Q: What does rev-vdW-DF2 give for Ir(CH2CHCH2)2 adsorbed on Ir(211)?
A: The sum of net atomic Bader charges over the adsorbate is -0.11 e, the ΔΦ (after minus before adsorption) at one adsorbate per 1.09 nm² is -0.91 eV and the top harmonic vibrational frequency of the adsorbed species is 3077 cm-1.

Q: What does r²SCAN+rVV10 give for SnMe4 adsorbed on α-cristobalite SiO2(101) with 4.9 single silanols per nm² (coverage 0.61 per nm², intact)?
A: The adsorbate charge state from Bader charge analysis (net charge, electron gain negative) is 0.03 e and the E_vac(after adsorption) − E_vac(before adsorption) is -0.13 eV.

Task: estimate the rev-vdW-DF2 result for BH2 adsorbed on Mo(110) with an O precoverage of 10.7 nm⁻² (1.12 nm² cell) (remark: the layer rearranges into a higher form than its reference, and a lower one may exist; the layer has a lower arrangement that the search missed).
Answer: sum of net atomic Bader charges over the adsorbate -0.57 e, adsorption-induced work function change 0.18 eV and top harmonic vibrational frequency of the adsorbed species 2478 cm-1

Q: What does rev-vdW-DF2 give for an adsorbed oxygen atom on a rhodium (111) surface already bearing 1.9 acetylacetonate groups per square nanometer (1.57 nm² cell, acac: acetylacetonate)?
A: The sum of net atomic Bader charges over the adsorbate is -0.76 e, the adsorption-induced work function change is 0.04 eV and the top harmonic vibrational frequency of the adsorbed species is 470 cm-1.

Q: What does rev-vdW-DF2 give for CH3C(C)C(C)CHCHCC(ads) on Ru(0001)?
A: The sum of net atomic Bader charges over the adsorbate is -1.62 e, the ΔΦ (after minus before adsorption) at one adsorbate per 1.02 nm² is -0.75 eV and the top harmonic vibrational frequency of the adsorbed species is 3059 cm-1.

Task: estimate the r²SCAN+rVV10 result for SiH2(NEt2)2 adsorbed on bare α-Al2O3(0001) (coverage 0.73 per nm², intact) (remark: partly dissociated, with a bond stretched by over 18%).
Answer: adsorbate charge state from Bader charge analysis (net charge, electron gain negative) 0.00 e and E_vac(after adsorption) − E_vac(before adsorption) -0.46 eV

Q: What does r²SCAN+rVV10 give for SiH2Cl2/Si(100)-(2×1) with OH and H on opposite ends of each dimer and every OH on the same side of the row (coverage 0.85 per nm², intact)?
A: The adsorbate charge state from Bader charge analysis (net charge, electron gain negative) is 0.00 e and the E_vac(after adsorption) − E_vac(before adsorption) is 0.30 eV.